First-principles data

formula & space group & system & theory & remark & result \\
\hline
cubic SrB$_{6}$ (strontium boride) & Pm$\bar{3}$m & -1.5% uniaxial deformation along [110] & r2SCAN & - & lowest ω$_{opt}$(Γ) (< 0 if imaginary) 162.7 cm^-1 \\
tetragonal Pd$_{5}$PbGe & P4/mmm & - & HSEsol & - & lowest ω$_{opt}$(Γ) (< 0 if imaginary) 84.29 cm^-1 \\
ZrSi7C3Ge5 & R3m & - & PET-MAD-S 1.6 (machine-learned potential) & - & lowest ω$_{opt}$(Γ) (< 0 if imaginary) 16.47 cm^-1 \\
CsScH2P2O8 & P21/c & +4.5% uniaxial strain along [100] & PBEsol & - & lowest ω$_{opt}$(Γ) (< 0 if imaginary) 31.42 cm^-1; direction-averaged optical dielectric constant 2.910; directionally averaged long-wavelength refractive index 1.706 \\
body-centered tetragonal niobium(IV) oxide & I4$_{1}$/a & +1.2% shear, axes [001] and [110] & MACE-MPA-0 (machine-learned potential) & - & lowest ω$_{opt}$(Γ) (< 0 if imaginary) 67.85 cm^-1 \\
VMo3 & Fm-3m & - & PBEsol & - & lowest ω$_{opt}$(Γ) (< 0 if imaginary) 224.7 cm^-1; reflectance at 589 nm 57.25 %; real part of the complex refractive index at 193 nm 0.733 \\
rhombohedral La$_{3}$Zr$_{3}$Pd$_{8}$ & R3 & - & PET-OMAD-S (machine-learned potential) & - & lowest ω$_{opt}$(Γ) (< 0 if imaginary) 26.91 cm^-1 \\
C2H5Cl & P21/c & at 3 GPa & r2SCAN+D3(BJ) & doubtful & lowest ω$_{opt}$(Γ) (< 0 if imaginary) 53.43 cm^-1 \\
tetragonal Mo$_{4}$Ru$_{5}$Al & P4/mmm & - & PET-OMat-S (machine-learned potential) & - & lowest ω$_{opt}$(Γ) (< 0 if imaginary) 63.40 cm^-1 \\
MgPbSnTe3 & P3m1 & - & MACE-MPA-0 (machine-learned potential) & - & lowest ω$_{opt}$(Γ) (< 0 if imaginary) 41.62 cm^-1 \\
monoclinic C$_{16}$H$_{6}$Cl$_{2}$N$_{4}$ & P2$_{1}$/c & at p = 1 GPa & HSE06+D3(BJ) & - & lowest ω$_{opt}$(Γ) (< 0 if imaginary) 19.99 cm^-1 \\
tetragonal ZrVCu$_{2}$Sn$_{4}$ & P4mm & - & PET-OMat-S (machine-learned potential) & - & lowest ω$_{opt}$(Γ) (< 0 if imaginary) 45.45 cm^-1 \\
Ca2AlGaN2 & P4mm & - & SevenNet-0 (machine-learned potential) & - & lowest ω$_{opt}$(Γ) (< 0 if imaginary) 85.16 cm^-1 \\
orthorhombic ordered CuLuSe$_{1.75}$S$_{0.25}$ & Imm2 & - & PET-MAD-S 1.6 (machine-learned potential) & - & lowest ω$_{opt}$(Γ) (< 0 if imaginary) -28.62 cm^-1 \\
monoclinic ordered YCuSe$_{0.75}$S$_{0.25}$Te & Pm & - & PET-MAD-S 1.6 (machine-learned potential) & - & lowest ω$_{opt}$(Γ) (< 0 if imaginary) 14.65 cm^-1 \\
monoclinic ScZrFeGe$_{2}$ & C2/m & - & MACE-MPA-0 (machine-learned potential) & - & lowest ω$_{opt}$(Γ) (< 0 if imaginary) 87.21 cm^-1 \\
rhombohedral ordered Hg$_{0.2}$Zn$_{0.8}$S$_{0.4}$Se$_{0.6}$ & R3m & - & PBEsol & - & lowest ω$_{opt}$(Γ) (< 0 if imaginary) 25.25 cm^-1 \\
monoclinic Si (elemental silicon) & C2/m & - & Tersoff (force field) & - & lowest ω$_{opt}$(Γ) (< 0 if imaginary) 119.3 cm^-1 \\
monoclinic C$_{10}$H$_{4}$Br$_{2}$N$_{4}$S$_{4}$ & P2$_{1}$/c & at p = 3 GPa & HSE06+D3(BJ) & - & lowest ω$_{opt}$(Γ) (< 0 if imaginary) 40.44 cm^-1 \\
monoclinic Fe$_{2}$Co$_{7}$Pd$_{3}$ & Cm & - & SevenNet-0 (machine-learned potential) & doubtful: it relaxed to a cell whose proportions differ from the given one's by over 8% & lowest ω$_{opt}$(Γ) (< 0 if imaginary) 53.55 cm^-1 \\
Mg6TiO8 & Fm-3m & - & SevenNet-0 (machine-learned potential) & - & lowest ω$_{opt}$(Γ) (< 0 if imaginary) 159.2 cm^-1 \\
tetragonal In$_{2}$Ag$_{2}$Sn$_{3}$ & I4/mmm & - & PBEsol & - & lowest ω$_{opt}$(Γ) (< 0 if imaginary) 17.45 cm^-1 \\
TaAl6 & C2/m & - & r2SCAN & - & lowest ω$_{opt}$(Γ) (< 0 if imaginary) 112.4 cm^-1 \\
tetragonal Ir$_{3}$Pt$_{4}$Cu & P4/mmm & - & MACE-MPA-0 (machine-learned potential) & - & lowest ω$_{opt}$(Γ) (< 0 if imaginary) 48.26 cm^-1 \\
C3H9Br2IS & C2/c & at 4 GPa & HSE06 & - & lowest ω$_{opt}$(Γ) (< 0 if imaginary) 24.38 cm^-1 \\
monoclinic Mn$_{2}$PtCu$_{8}$ & C2/m & - & PET-OMat-S (machine-learned potential) & not the ground state & lowest ω$_{opt}$(Γ) (< 0 if imaginary) 94.42 cm^-1 \\
tetragonal CaAg$_{2}$SnSe$_{4}$ & I$\bar{4}$2m & - & PET-OMAD-S (machine-learned potential) & - & lowest ω$_{opt}$(Γ) (< 0 if imaginary) 21.60 cm^-1 \\
Si2HCl5 & P21/c & at 1.5 GPa & rVV10 & - & lowest ω$_{opt}$(Γ) (< 0 if imaginary) 18.01 cm^-1 \\
tetragonal Co$_{2}$Pd$_{2}$Mn & I4mm & - & PBEsol & - & lowest ω$_{opt}$(Γ) (< 0 if imaginary) 101.2 cm^-1 \\
orthorhombic BaAuGa$_{2}$ & Cmcm & - & PET-OMAD-S (machine-learned potential) & - & lowest ω$_{opt}$(Γ) (< 0 if imaginary) 50.57 cm^-1 \\
NiPd2In3 & P3m1 & - & SevenNet-l3i5 (machine-learned potential) & - & lowest ω$_{opt}$(Γ) (< 0 if imaginary) 36.06 cm^-1 \\
tetragonal SrTe$_{3}$ & P$\bar{4}$2$_{1}$m & - & SevenNet-0 (machine-learned potential) & doubtful & lowest ω$_{opt}$(Γ) (< 0 if imaginary) -56.71 cm^-1 \\